{"compound": "WPtSe4", "space_group": "Pmn21, #31", "method": "DFT (LDA)", "heat of formation [eV per atom]": -0.2}
{"compound": "lutetium nickel borocarbide", "space_group": "I4/mmm, #139", "method": "WC", "remark": "doubtful: it includes the strain energy of another functional's geometry", "heat of formation [eV per atom]": -0.5}
{"compound": "HfMo2N3", "space_group": "P63/mmc, #194", "method": "DFT-PBE", "heat of formation [eV per atom]": -0.7}
{"compound": "TiAlC2", "space_group": "P4/mmm", "method": "DFT-r2SCAN", "heat of formation [eV per atom]": -0.2}
{"compound": "Hf2ZrTi2N5", "space_group": "Cm, #8", "method": "rev-vdW-DF2", "remark": "doubtful: it includes the strain energy of another functional's geometry", "heat of formation [eV per atom]": -2.0}
{"compound": "In5BN6", "space_group": "P31m, #157", "method": "PET-OMat-S (machine-learned potential)", "heat of formation [eV per atom]": 0.0}
{"compound": "HgB2CGe", "space_group": "Pmn21, #31", "method": "DFT-PBEsol", "heat of formation [eV per atom]": 0.5}
{"compound": "Nb2Se5", "space_group": "I4/mmm", "method": "MACE-MPA-0 (machine-learned potential)", "heat of formation [eV per atom]": -0.3}
{"compound": "ordered AuCl0.5I0.5", "space_group": "Amm2, #38", "method": "rev-vdW-DF2", "heat of formation [eV per atom]": 0.0}
{"compound": "AgAsSe2", "space_group": "R-3m, #166", "expt.": "AgAsSe2 (phase not stated): formation enthalpy = -54.4 kJ/mol, or -0.141 eV/atom (298 K, EMF)", "method": "PBEsol+D3(BJ)", "heat of formation [eV per atom]": -0.1}
{"compound": "Ga4N3Bi", "space_group": "P-4m2, #115", "method": "SevenNet-l3i5 (machine-learned potential)", "heat of formation [eV per atom]": -0.1}
{"compound": "ordered PtGe0.5Si0.5", "space_group": "P21/m, #11", "method": "DFT-PBEsol", "heat of formation [eV per atom]": -0.6}
{"compound": "h-HfRuP", "method": "DFT-r2SCAN", "remark": "doubtful: it includes the strain energy of another functional's geometry", "heat of formation [eV per atom]": -1.2}
{"compound": "Zr2TaMoSi4", "space_group": "Pmm2", "method": "DFT-PBEsol", "heat of formation [eV per atom]": -0.5}
{"compound": "Gd2TiAlO6", "space_group": "Fm-3m, #225", "method": "SevenNet-l3i5 (machine-learned potential)", "heat of formation [eV per atom]": -3.1}
{"compound": "In2AlGaSb3As", "space_group": "Cm, #8", "method": "DFT-r2SCAN", "heat of formation [eV per atom]": -0.3}